Computed values

PBEsol+DMFT at 600 K gives VMnO₃ (space group Pna2₁, No. 33) (double counting: following, kelvin: 600) a relative spectral weight of the magnetic ions at the poorer edge of that gap of 0.0 %.

DFT (r2SCAN) gives PbBa₃Br₈ (space group I4/mmm, No. 139) a magnetization M of 0.00 Bohr magnetons per atom.

DFT (r2SCAN) predicts that Ca3Er4Rh2Po2 (space group Imm2) (remark: 4f moments left out) has a magnetization M of 0.12 Bohr magnetons per atom.

r2SCAN+rVV10 gives ZrCaK₂Se₄ (space group C2/c, No. 15) a magnetization M of 0.00 Bohr magnetons per atom.

r2SCAN+rVV10 predicts that WTaSe₄ (space group Pm, No. 6) has a ΔEf of -0.76 eV atom⁻¹.

r2SCAN+rVV10 predicts that ThYPSe₃ (space group P2₁/m, No. 11) has a ρ_calc of 7.04 g cm⁻³, an energy above the lowest-energy combination of other phases of 54 meV per atom, an atomisation energy per atom of 5.53 eV atom⁻¹ and a DOS at EF of 0.07 per eV per atom.

DFT (r2SCAN) gives WRb₂Br₆ (space group I4/mmm, No. 139) a magnetization M of 0.00 Bohr magnetons per atom.

DFT (r2SCAN) gives Pt₅Mn₃ (space group Im-3m, No. 229) a ρ_calc of 15.88 g cm⁻³, an atomisation energy per atom of 5.34 eV atom⁻¹ and a DOS at EF of 0.408 per eV per atom.